Simulation summary

DD-PBE0 gives the barium bismuth aluminum oxide BaBi₂Al₂O₇ (R32, #155) ((0001)-plane biaxial strain: +0.75%) a theoretical energy gap of 5.76 eV.
r2SCAN predicts that RbRhS2 (R-3m) has a harmonic average of the effective mass of holes over crystal directions of 1.160 m_0.
r2SCAN+D3(BJ) predicts that SiBr₄ (I4̄2m, #121) (remark: without LO-TO splitting) has a highest optical phonon frequency at Γ of 470 cm-1.
PBEsol+D3 gives the strontium copper oxide SrCu₂O₂ (I4₁/amd, #141) (+1% uniaxial deformation along [001]) a theoretical direct gap E_g,dir of 1.591 eV. When unstrained SrCu2O2 (I41/amd) is measured, the band gap is 3.3 eV (298 K).
HSE06 gives SrMoSe4 (I41/a) a theoretical direct gap E_g,dir of 1.044 eV.
optB86b-vdW gives TeSe₂ (C2, #5) (-0.8% uniaxial deformation along [010]) (remark: doubtful: it relaxed to a cell whose proportions differ from the given one's by over 8%) a lowest zone-center optical phonon frequency (negative if imaginary) of 91.76 cm-1.
PET-MAD-S 1.6 (machine-learned potential) predicts that Al5As3Sb2 (Imm2) (+1% biaxial strain in the (001) plane) has a strain-induced change in total energy of 1.421 meV/atom and a mean in-plane normal stress in the tension-positive convention of 0.883 GPa.
HSE06 gives Li₂TiTeO₆ (Fm3̄m, #225) a heat of formation of -1.94 eV atom⁻¹.
DD-RSH-CAM gives the potassium lithium oxide KLiO (Cmce, #64) a theoretical direct gap E_g,dir of 6.242 eV.
CAM-B3LYP predicts that Al2PAs (Pmc21) (on the lattice of Al2PSb) has a theoretical energy gap of 4.95 eV.
r2SCAN predicts that LaIrPoO₆ (P312, #149) has a heat of formation of -1.71 eV atom⁻¹.
r2SCAN gives ordered In₀.₈Ga₀.₂P₀.₈Sb₀.₂ (Imm2, #44) a cell volume per atom of 26.3 Å^3/atom.
DD-RSH-CAM predicts that FeP4 (C2221) has a theoretical energy gap of 1.67 eV. Measurements on FeP4 (monoclinic, P21/c) find a band gap of 0.32 eV (300 K, thermal gap, twice the resistivity activation energy, resistivity vs temperature).
PBEsol gives intermetallic BaLaZn₄ (P6/mmm, #191) a cell volume per atom of 24.2 Å^3/atom.
HSE06 predicts that NaBaHgAs (F-43m) has a theoretical energy gap of 1.15 eV.
r2SCAN gives intermetallic YHfCu (P4/nmm, #129) a theoretical energy gap of 0.00 eV.